Computed values

Formula	Symmetry	Case	Functional	Result
rhombohedral BI₁₂Zr₆	R-3	neutral B self-interstitial, supercell size: 38 atoms	r2SCAN+SOC	density of states within about 0.4 eV of the Fermi level 0.297 states/eV per atom
hexagonal AgIn₃	P-6m2	-	r2SCAN+D3(BJ)	volume 23.1 Å³/atom